InF2 → InF + F (gas phase) by PBE0-D3(BJ)//ωB97X-D3(BJ) (remark: not checked against measurements) => 0 K bond dissociation energy 2.53 eV
gas-phase dissociation SH(NEt2) → S(NEt2) + H by ωB97M-V//ωB97X-D3(BJ) (remark: not checked against measurements) => 0 K bond dissociation energy 2.90 eV
ReF2 → ReF + F (gas phase) by PBE0-D3(BJ)//ωB97X-D3(BJ) (remark: not checked against measurements; a ground state's spin is unsure) => 0 K bond dissociation energy 5.45 eV
reaction NbO(OH)(g) → NbO(g) + OH(g) by PBE0-D3(BJ)//ωB97X-D3(BJ) (remark: not checked against measurements) => 0 K bond dissociation energy 4.50 eV
MoO2Cl2(AsH3) → MoO2Cl(AsH3) + Cl (gas phase) by B2GP-PLYP-D3(BJ)//ωB97X-D3(BJ) (remark: not checked against measurements) => 0 K bond dissociation energy 3.59 eV
reaction IrI(CO)3(g) → IrI(CO)2(g) + CO(g) by r²SCAN-D4//ωB97X-D3(BJ) (remark: not checked against measurements) => 0 K bond dissociation energy 1.69 eV
the gas-phase dissociation ZnCl2(NH3) → ZnCl2 + NH3 by B2GP-PLYP-D3(BJ)//ωB97X-D3(BJ) (remark: not checked against measurements) => 0 K bond dissociation energy 0.86 eV
the gas-phase dissociation AlCl2(Me-amd) → AlCl2 + Me-amd, Me-amd: N,N'-dimethylacetamidinato by PBE0-D3(BJ)//ωB97X-D3(BJ) (remark: not checked against measurements) => 0 K bond dissociation energy 5.15 eV
gas-phase dissociation Hf(NEt2)4 → Hf(NEt2)3 + NEt2 by ωB97M-V//ωB97X-D3(BJ) (remark: not checked against measurements) => 0 K bond dissociation energy 4.18 eV
gas-phase dissociation Ni(OH)(acac) → Ni(OH) + acac, acac: acetylacetonato by B2GP-PLYP-D3(BJ)//ωB97X-D3(BJ) (remark: not checked against measurements; spin-contaminated; an electronic state is unsure) => 0 K bond dissociation energy 4.70 eV
WOI → WO + I (gas phase) by B2GP-PLYP-D3(BJ)//ωB97X-D3(BJ) (remark: not checked against measurements; a ground state's spin is unsure) => 0 K bond dissociation energy 3.18 eV
gas-phase dissociation Si(NMe2)2(OiPr) → Si(NMe2)(OiPr) + NMe2 by B2GP-PLYP-D3(BJ)//ωB97X-D3(BJ) (remark: not checked against measurements) => 0 K bond dissociation energy 1.90 eV
SiClBrI → SiClBr + I (gas phase) by r²SCAN-D4//ωB97X-D3(BJ) (remark: not checked against measurements) => 0 K bond dissociation energy 1.71 eV
gas-phase dissociation SnH3Et → SnH3 + C2H5 by r²SCAN-D4//ωB97X-D3(BJ) (remark: not checked against measurements) => 0 K bond dissociation energy 2.44 eV
the gas-phase dissociation TiCl(NH2) → Ti(NH2) + Cl by ωB97M-V//ωB97X-D3(BJ) (remark: not checked against measurements) => 0 K bond dissociation energy 5.09 eV
the gas-phase dissociation WF6(PMe3) → WF6 + PMe3 by r²SCAN-D4//ωB97X-D3(BJ) (remark: not checked against measurements) => 0 K bond dissociation energy 0.67 eV
SbBr2 → SbBr + Br (gas phase) by r²SCAN-D4//ωB97X-D3(BJ) (remark: not checked against measurements) => 0 K bond dissociation energy 2.75 eV
reaction YH2(NH2)(g) → YH2(g) + NH2(g) by r²SCAN-D4//ωB97X-D3(BJ) (remark: not checked against measurements) => 0 K bond dissociation energy 4.18 eV
gas-phase dissociation InMe2(NMe2) → InMe2 + NMe2 by CCSD(T)//ωB97X-D3(BJ) (remark: not checked against measurements) => 0 K bond dissociation energy 2.80 eV
gas-phase dissociation GeMe(OMe)2 → Ge(OMe)2 + CH3 by B2GP-PLYP-D3(BJ)//ωB97X-D3(BJ) (remark: not checked against measurements) => 0 K bond dissociation energy 0.92 eV
fragmentation of HfI into hafnium and iodine atoms in the vapor phase by CCSD(T)//ωB97X-D3(BJ) (remark: not checked against measurements; includes a large, rough spin-orbit shift; an atom's spin-orbit lowering may be too small) => 0 K bond dissociation energy 3.45 eV
the gas-phase dissociation ZnCl(NC4H8) → Zn(NC4H8) + Cl, ligand: pyrrolidino by r²SCAN-D4//ωB97X-D3(BJ) (remark: not checked against measurements) => 0 K bond dissociation energy 4.50 eV
CBrI2 → CBrI + I (gas phase) by B2GP-PLYP-D3(BJ)//ωB97X-D3(BJ) (remark: not checked against measurements) => 0 K bond dissociation energy 1.92 eV
SiOBr2 → SiBr2 + O (gas phase) by r²SCAN-D4//ωB97X-D3(BJ) (remark: not checked against measurements) => 0 K bond dissociation energy 5.60 eV